orthorhombic PdGeS$_{3}$ (Cmc2$_{1}$), atomically thin sheet, 3 ML / r2SCAN+rVV10 / cleavage energy: 0.3 J/m2
monoclinic Hf$_{3}$VS$_{2}$Se$_{6}$ (Cm), atomically thin sheet, layer count 1 / r2SCAN+D3(BJ) / cleavage energy: 0.4 J/m2
1T-TiSSe (P3m1), sheet, 3 layers / r2SCAN+D3(BJ) / cleavage energy: 0.4 J/m2
rhombohedral Po$_{2}$Bi$_{2}$S (R-3m), atomically thin sheet, 2 ML / r2SCAN+D3(BJ) / cleavage energy: 0.4 J/m2